formula & space group & system & theory & remark & result \\
\hline
RuNi2Al3 & P-3m1 & - & HSEsol & - & density of states within about 0.2 eV of the Fermi energy 0.344 states/eV per atom; elastic modulus C11 313.9 GPa; elastic modulus C12 166.5 GPa; elastic modulus C13 110.4 GPa; elastic modulus C33 376.5 GPa; elastic modulus C44 -26.53 GPa \\
TaNb6 & I4/mmm & - & HSE06 & doubtful: the k-mesh, or the interpolation on it, may be too coarse & density of states within about 0.2 eV of the Fermi energy 1.142 states/eV per atom \\
CrRh4RuAl2 & P4/mmm & - & r2SCAN & - & density of states within about 0.2 eV of the Fermi energy 0.569 states/eV per atom; degree of spin polarisation around EF -23.55 %; maximum atom-resolved spin moment 2.694 μB \\
CdSn4S2Te3 & I4/mmm, tetragonal & on the lattice of PbSn4S2Te3 & HSEsol & - & density of states within about 0.2 eV of the Fermi energy 0.183 states/eV per atom \\
Cd3SnS3Se & P4/mmm & on the lattice of Cd3ZnS3Se & SOGGA & - & density of states within about 0.2 eV of the Fermi energy 0.161 states/eV per atom \\
Pu & Fm-3m, cubic & - & r2SCAN & not the ground state & density of states within about 0.2 eV of the Fermi energy 4.055 states/eV per atom; Fermi velocity averaged over the Fermi surface 1.813 10⁵ m/s; degree of spin polarisation around EF 77.71 %; maximum atom-resolved spin moment 5.616 μB \\
Mn8Sn & I4/mmm, tetragonal & +1% uniaxial strain along [001] & LDA & - & density of states within about 0.2 eV of the Fermi energy 1.192 states/eV per atom \\
TiPt2S5Se & P3m1 & -1% biaxial strain in the (0001) plane & N12 & - & density of states within about 0.2 eV of the Fermi energy 0.109 states/eV per atom \\
HfPd4Al3 & R-3m, rhombohedral & -3% biaxial strain in the (0001) plane & WC & - & density of states within about 0.2 eV of the Fermi energy 0.534 states/eV per atom \\
In4GaSb5 & R-3m, rhombohedral & - & LDA & - & density of states within about 0.2 eV of the Fermi energy 0.600 states/eV per atom \\
Hf2Nb3N4 & P-3m1, trigonal & - & r²SCAN-L & - & density of states within about 0.2 eV of the Fermi energy 0.339 states/eV per atom \\
NbMnAl & P63/mmc, hexagonal & - & PBEsol & - & density of states within about 0.2 eV of the Fermi energy 0.725 states/eV per atom; degree of spin polarisation around EF -23.32 %; maximum atom-resolved spin moment 2.370 μB; magnetocrystalline anisotropy energy (positive for an easy axis) 0.026 meV per atom; magneto-crystalline anisotropy energy (MAE) per volume (positive values favour an easy axis) 0.286 MJ/m³; μ_orb of the most magnetic element 0.039 μB \\
PtPd2Te3Se3 & P3m1, trigonal & - & LAK & - & density of states within about 0.2 eV of the Fermi energy 0.382 states/eV per atom \\
TiGa7 & Fm-3m, cubic & +1% biaxial strain in the (001) plane, other dimensions held & MS-B86bl & - & density of states within about 0.2 eV of the Fermi energy 0.525 states/eV per atom \\
CaMgNiGa2 & P4/mmm, tetragonal & - & r2SCAN & - & density of states within about 0.2 eV of the Fermi energy 0.452 states/eV per atom \\
Ru4CoAu4 & I4/mmm, tetragonal & -2.4% biaxial strain in the (100) plane & PBEsol & - & density of states within about 0.2 eV of the Fermi energy 1.177 states/eV per atom; degree of spin polarisation around EF -26.23 %; maximum atom-resolved spin moment 1.883 μB; strain energy 17.33 meV per atom; average in-plane stress (σxx + σyy)/2 (tensile > 0) -7.601 GPa \\
Ni3Sn4 & C2/m, monoclinic & -2.4% uniaxial strain along [100] & r²SCAN+rVV10 & doubtful: the average over energy may be far from the value at the Fermi level itself, and can even change the other way & density of states within about 0.2 eV of the Fermi energy 0.387 states/eV per atom \\
HfZrSnTe6 & P3m1, trigonal & - & rev-vdW-DF2 & - & density of states within about 0.2 eV of the Fermi energy 0.349 states/eV per atom \\
AgCuPS4 & I-4, tetragonal & -0.75% biaxial strain in the (001) plane & PBEsol & - & density of states within about 0.2 eV of the Fermi energy 0.698 states/eV per atom; strain energy 0.395 meV per atom; average in-plane stress (σxx + σyy)/2 (tensile > 0) -0.252 GPa \\
V4TaC5 & I4/m, tetragonal & - & r²SCAN+SOC & - & density of states within about 0.2 eV of the Fermi energy 0.538 states/eV per atom \\
AuSnBi & F-43m, cubic & - & LDA & - & density of states within about 0.2 eV of the Fermi energy 0.392 states/eV per atom; Fermi velocity averaged over the Fermi surface 7.332 10⁵ m/s \\
Ta5W3 & R32, rhombohedral & - & optB88-vdW & - & density of states within about 0.2 eV of the Fermi energy 1.079 states/eV per atom \\
LaZnSi2 & P21/m, monoclinic & - & SOGGA & - & density of states within about 0.2 eV of the Fermi energy 0.357 states/eV per atom \\
Cr5Co3 & Cmmm, orthorhombic & - & mTASK & doubtful & density of states within about 0.2 eV of the Fermi energy 0.606 states/eV per atom; degree of spin polarisation around EF 40.80 %; maximum atom-resolved spin moment 3.069 μB \\
FeNi2Ga & P4/mmm & at 2.5 GPa & HSEsol & - & density of states within about 0.2 eV of the Fermi energy 0.234 states/eV per atom; degree of spin polarisation around EF 7.91 %; maximum atom-resolved spin moment 3.186 μB \\
VNi & P4/mmm, tetragonal & +1% uniaxial strain along [001], other dimensions held & rSCAN & - & density of states within about 0.2 eV of the Fermi energy 0.885 states/eV per atom; Fermi velocity averaged over the Fermi surface 3.736 10⁵ m/s \\
cubic BaFeO3 & - & +2.4% uniaxial strain along [001], other dimensions held & PBEsol & - & density of states within about 0.2 eV of the Fermi energy 0.225 states/eV per atom; degree of spin polarisation around EF -14.19 %; maximum atom-resolved spin moment 2.756 μB; strain energy 5.192 meV per atom; σ (uniaxial, tension positive) 5.552 GPa \\
HfNbSeTe3 & Pm & - & EV93 & - & density of states within about 0.2 eV of the Fermi energy 0.519 states/eV per atom \\
Ti2TaV3C4 & P-3m1 & at 12 GPa & HSE06 & - & density of states within about 0.2 eV of the Fermi energy 0.297 states/eV per atom; degree of spin polarisation around EF 13.05 %; maximum atom-resolved spin moment 0.894 μB \\
Sr2TaO4 & I4/mmm, tetragonal & +3% uniaxial strain along [100] & MS2 & - & density of states within about 0.2 eV of the Fermi energy 0.365 states/eV per atom \\
ZrNbMn2Ge2 & P4mm, tetragonal & - & PBEsol & - & density of states within about 0.2 eV of the Fermi energy 0.601 states/eV per atom; degree of spin polarisation around EF -4.70 %; maximum atom-resolved spin moment 2.019 μB \\
AuAg2Te2 & C2/m, monoclinic & -2.4% biaxial strain in the (010) plane & r2SCAN & - & density of states within about 0.2 eV of the Fermi energy 0.242 states/eV per atom \\